Simulation summary

| formula | symmetry | theory | bulk modulus B0 [GPa] |
|---|---|---|---|
| PbSe2 | Pa-3 | r2SCAN+rVV10 | 43 |
| Zr2TeO6 | P21/c | r2SCAN+D4 | 108 |
| Cd4SnAs2Se3 | I-4m2 | DFT-r2SCAN | 53 |
| Pt2Ga2O7 | C2/m | DFT-r2SCAN | 78 |
| KSr3Ta4O12 | P4/mmm | DFT-r2SCAN | 204 |
| La2AcPo3 | P-3m1 | DFT-r2SCAN | 50 |
| Ba4Ta6O19 | I23 | DFT-r2SCAN | 91 |
| MgIn2S4 | Imma | r2SCAN+rVV10 | 77 |